Calculated properties

transition-state theory on rev-vdW-DF2//r²SCAN+rVV10 gives the reaction N-H* + Cu(dmap)2 → N-Cu(dmap)* + Hdmap (first ligand exchange; dmap = 1-dimethylamino-2-propoxo) on β-Si$_{3}$N$_{4}$(0001), surface coverage 6.0 NH$_{2}$ nm⁻² and 6.0 NH nm⁻² (1.50 nm² cell) (remark: r2SCAN+rVV10 missed its lab check on barriers; the products lie above the transition state) a log₁₀ of the first-order rate constant for reaction from the adsorbed state, in s⁻¹, at 100 °C of 1.0, a log₁₀ of the first-order rate constant for reaction from the adsorbed state, in s⁻¹, at 200 °C of 3.5, a log₁₀ of the first-order rate constant for reaction from the adsorbed state, in s⁻¹, at 300 °C of 5.1 and a log₁₀ of the first-order rate constant for reaction from the adsorbed state, in s⁻¹, at 400 °C of 6.2.

transition-state theory on RPBE//r²SCAN+rVV10 gives the reaction O-Fe(acac)2* + H2O → O-Fe(OH)(acac)* + Hacac (co-reactant's ligand exchange; following O-H* + Fe(acac)3 → O-Fe(acac)2* + Hacac; the grafted Fe is bonded to one O of the surface) on low-cristobalite SiO$_{2}$(101) with 4.9 single silanol groups per square nanometre (1.63 nm² cell) (remark: r2SCAN+rVV10 missed its lab check on barriers; a higher saddle may lie on the way; a lower path may exist) a log₁₀ of the first-order rate constant for reaction from the adsorbed state, in s⁻¹, at 300 °C of 8.4 and a log₁₀ of the first-order rate constant for reaction from the adsorbed state, in s⁻¹, at 400 °C of 9.0.

transition-state theory on r²SCAN+rVV10 gives the reaction O-H* + O-Ta(NtBu)(NEt2)2* → (O)2Ta(NtBu)(NEt2)* + HNEt2 (later ligand exchange; following O-H* + Ta(NtBu)(NEt2)3 → O-Ta(NtBu)(NEt2)2* + HNEt2; the grafted Ta is bonded to one O of the surface) on amorphous Ta$_{2}$O$_{5}$ with 4.7 OH groups per square nanometer (1.27 nm² cell) (remark: this method missed its lab check on barriers; may be largely strain; one patch of a glass that a learned potential made; other bonds change too; the starting surface has a lower form) a log₁₀ of the first-order rate constant for barrier crossing at 100 °C, in s⁻¹ of 6.8, a log₁₀ of the first-order rate constant for barrier crossing at 200 °C, in s⁻¹ of 8.0, a log₁₀ of the first-order rate constant for barrier crossing at 300 °C, in s⁻¹ of 8.8 and a log₁₀ of the first-order rate constant for barrier crossing at 400 °C, in s⁻¹ of 9.4.

transition-state theory on rev-vdW-DF2//r²SCAN+rVV10 gives the reaction O-AlH2(NEtMe2)* + H2O → O-AlH(OH)(NEtMe2)* + H2 (co-reactant's ligand exchange; following O-H* + AlH3(NEtMe2) → O-AlH2(NEtMe2)* + H2; the grafted Al is bonded to one O and one OH of the surface) on hydroxylated (0001) surface of α-Al$_{2}$O$_{3}$ with a bridging OH density of 15.3 nm⁻² (1.37 nm² cell) (remark: r2SCAN+rVV10 missed its lab check on barriers; other bonds change too) a log₁₀ of the first-order rate constant for reaction from the adsorbed state, in s⁻¹, at 400 °C of 10.0.

transition-state theory on RPBE//r²SCAN+rVV10 gives the etch step *TaOCl + *Cl → TaOCl2(g) (the Ta is an adatom, and takes Cl from the terrace) on Ta(110) with 4.9 Cl/nm² on the terrace (1.23 nm² cell) (remark: not checked against measurements; the products lie above the transition state) a log10 of the barrier-crossing rate constant in s⁻¹ at 25 °C of 3.5, a log10 of the barrier-crossing rate constant in s⁻¹ at 250 °C of 7.3 and a log10 of the barrier-crossing rate constant in s⁻¹ at 600 °C of 9.4.

transition-state theory on HSE06-D3(BJ)//r²SCAN+rVV10 gives the reaction Si-H* + Ge2H6 → Si-GeH3* + GeH4 (ligand exchange on a hydrogen-ended surface; GeH3 = germyl) on Si(100)-(2×1), with one H on each dimer atom (1.18 nm² cell) (remark: not checked against measurements) a log10 of the first-order rate constant in s⁻¹ for barrier crossing from the adsorbed state at 300 °C of -7.9 and a log10 of the first-order rate constant in s⁻¹ for barrier crossing from the adsorbed state at 400 °C of -4.8.

transition-state theory on rev-vdW-DF2//r²SCAN+rVV10 gives the ligand transfer F* + SiCl(CH3)3 → Cl* + SiF(CH3)3, which hands Cl to a top Al atom (originally bonded to 4 F and 2 O) on amorphous-state AlOF (1.39 nm² cell) (remark: r2SCAN+rVV10 missed its lab check on barriers; one site of one small amorphous model; the starting site has a lower form) a log10 of the first-order rate constant in s⁻¹ for reaction of the adsorbed reactant at 150 °C of 0.3, a log10 of the first-order rate constant in s⁻¹ for reaction of the adsorbed reactant at 250 °C of 2.6 and a log10 of the first-order rate constant in s⁻¹ for reaction of the adsorbed reactant at 350 °C of 4.2.

transition-state theory on ωB97M-V//r²SCAN+rVV10 predicts that the reaction O-Ti(OiPr)3* → O-Ti(OH)(OiPr)2* + MeCH=CH2 (alkene elimination; following O-H* + Ti(OiPr)4 → O-Ti(OiPr)3* + iPrOH; the grafted Ti is bonded to one O and one OH of the surface) on hydroxylated anatase TiO2(001), with 4.7 terminal OH per nm² (1.28 nm² cell) (remark: not checked against measurements; the forward barrier counts from a state in which a bond has already changed) has a decadic logarithm of the kinetic constant in 1/s for an intermediate crossing the barrier at 100 °C of -12.9, a decadic logarithm of the kinetic constant in 1/s for an intermediate crossing the barrier at 200 °C of -7.4, a decadic logarithm of the kinetic constant in 1/s for an intermediate crossing the barrier at 300 °C of -3.7 and a decadic logarithm of the kinetic constant in 1/s for an intermediate crossing the barrier at 400 °C of -1.2.